r²SCAN gives a dilute solid solution of copper in C4Hf4NNb [C2/m] a heat of solution of Cu of 2.88 eV, a heat of solution of Cu at saturation of 2.88 eV, a change of volume by one atom of Cu of -0.2 Å³ and an excess of the heat at saturation over that from the element of 0.00 eV. r²SCAN predicts that K2PdS12Si5 [P4/n] has a density of 2.19 g/cm³, an energy above competing phases of 11 meV/atom and a cohesive energy of 4.13 eV/atom. r2SCAN+rVV10 predicts that CrF7Zn [Imma] (remark: the magnetic order is undecided) has a net magnetic moment of 0.11 μB per atom. r²SCAN predicts that the (011) face of FGa2H2NO8Sr6 [C2] has a surface energy of 0.83 J/m². r²SCAN predicts that CrF12LiMg4 [P21212] has a shear modulus of 50 GPa and a Young's modulus of 127 GPa. r²SCAN gives CaO4SrZn2 [P21/m] a net magnetic moment of 0.00 μB per atom. r²SCAN predicts that the (01-11) face of CsP2RbSn2 [P3m1] (remark: may be polar) has a surface energy of 0.43 J/m². a learned potential, Reuss's bound at 300 K, on a structure that the potential relaxed and DFT didn't predicts that O24PtSn8Sr7 [P4mm] has a Reuss bulk modulus at 300 K by a learned potential of 159.3 GPa. r²SCAN predicts that KN30W19 [P-62m] has a volume of 11.7 Å³ per atom. r²SCAN predicts that Pt6SnTi [P4/mmm] has a shear modulus of 81 GPa and a Young's modulus of 218 GPa. r2SCAN+rVV10 gives AcCuSTe [P21/c] a net magnetic moment of 0.00 μB per atom. r2SCAN+rVV10 predicts that Cl3GeTl [Pc] has a bulk modulus of 16 GPa. r²SCAN predicts that V2O5 [P4/nmm] has a theoretical band gap of 1.34 eV. In the lab, V2O5 (Pmmn) shows a band gap of 2.2 eV. r²SCAN gives In8Ir2La9 [Cmmm] a net magnetic moment of 0.00 μB per atom. r²SCAN predicts that BMoN2Zr2 [Cmcm] has a density of 7.64 g/cm³, an energy above competing phases of 3 meV/atom, a cohesive energy of 6.94 eV/atom and a states at Fermi level of 0.28 per eV per atom. HSE06 gives CoGa2S4 [I-4] a theoretical least direct gap of 3.21 eV and a theoretical band gap with spin-orbit coupling of 3.04 eV. r²SCAN predicts that B3Fe [C2/m] has a bulk modulus of 259 GPa. r2SCAN+rVV10 predicts that As4CdHg [Pc] has a bulk modulus of 52 GPa. r²SCAN gives Si11TeY16 [P-4] (remark: the magnetic order is undecided) a net magnetic moment of 0.03 μB per atom. r²SCAN gives Zr2Si2AsS [P4/nmm] a mean surface energy of the equilibrium shape of 0.84 J/m², a share of the equilibrium shape on its main form of face of 59 %, a flatness of the equilibrium shape of 2.99, an elongation of the equilibrium shape of 1, a sphericity of the equilibrium shape of 0.75 and a formation energy of a 5 nm particle of -0.950 eV per atom. r²SCAN predicts that a neutral copper vacancy (VCu) in Cu2Te4W [I-42m] has a change of the net moment by a vacancy of 0.00 μB. r²SCAN gives Ra2InPaO6 [Fm-3m] a bulk modulus of 133 GPa. r²SCAN gives Te4Zn2Zr [R-3m] a volume of 31.6 Å³ per atom. HSE06 predicts that Al2Mg2O5 [C2/m] has a theoretical least direct gap of 6.04 eV, a density of 3.58 g/cm³ and an energy above competing phases of 67 meV/atom. r2SCAN+rVV10 gives ClNiY [R-3m] a formation energy of -1.18 eV per atom. r²SCAN gives B5SbSc3 [Cmcm] a density of 4.50 g/cm³, an energy above competing phases of 94 meV/atom, a cohesive energy of 5.85 eV/atom and a states at Fermi level of 0.32 per eV per atom. r²SCAN predicts that BCa3N3 [P4/mmm] has a density of 2.82 g/cm³, an energy above competing phases of -53 meV/atom and a cohesive energy of 5.10 eV/atom. r²SCAN predicts that MgWC2 [R-3m] has a volume of 10.8 Å³ per atom. r²SCAN predicts that AlCNa [P4/nmm] has a formation energy of 0.06 eV per atom. r²SCAN gives Al2Bi2KRu6Ti6 [P-4m2] a bulk modulus of 82 GPa. r2SCAN+rVV10 predicts that CsNdSe2 [R-3m] has a shear modulus of 22 GPa and a Young's modulus of 56 GPa. r²SCAN gives gallium triiodide [Cmc21] a shear modulus of 4 GPa and a Young's modulus of 9 GPa.